Computed values

With r2SCAN+rVV10 shifted to the HSE06 gap, we obtain for RbAg$_2$BiBr$_6$ [R3, rhombohedral] a n$_{⊥c}$ (λ = 589 nm) of 2.18 and a refractive index n$_c$ at 589 nm of 2.17. With r2SCAN+rVV10 shifted to the HSE06 gap, we obtain for SrAu$_2$SiTe$_4$ [I222, orthorhombic] an index of refraction for a-polarized light (589 nm) of 4.08, a refractive index n along [010] at λ = 589 nm of 3.27 and a refractive index n$_c$ at 589 nm of 3.62. Calculations on K$_3$BiO$_4$ [P-1, triclinic] with r2SCAN shifted to the HSE06 gap yield an index of refraction at 589 nm for light polarized 26° from the c-axis of 1.81, a refractive index at 589 nm in a direction 7° from the a axis of 1.87 and a 589 nm refractive index along an indicatrix axis inclined at 39° to b of 1.91. With r2SCAN shifted to the HSE06 gap, we obtain for BiMgO(AsO$_4$) [P-1, triclinic] an index of refraction at 589 nm for light polarized 43° from the c-axis of 1.96, a refractive index at 589 nm in a direction 40° from the a axis of 1.98 and a 589 nm refractive index along an indicatrix axis inclined at 47° to b of 2.03. With r2SCAN+U shifted to the HSE06 gap, we obtain for Ca$_4$MnO$_5$ [I4/m, tetragonal] a n$_{⊥c}$ (λ = 589 nm) of 1.90 and a refractive index n$_c$ at 589 nm of 1.91. With r2SCAN shifted to the HSE06 gap, we obtain for Rb$_2$AuH$_3$ [C2/c, monoclinic] a n (λ = 589 nm, E nearly ⊥ bc) of 1.94, an index of refraction at 589 nm for light polarized 3° from the c-axis of 2.03 and a refractive index n along [010] at λ = 589 nm of 2.31. Calculations on Ba$_8$FeNb$_6$O$_{24}$ [C2/m, monoclinic] with r2SCAN+U shifted to the HSE06 gap yield an index of refraction at 589 nm for light polarized 14° from the c-axis of 2.27, a 589 nm refractive index along an indicatrix axis inclined at 11° to b of 2.32 and a refractive index at 589 nm in a direction 18° from the a axis of 2.34.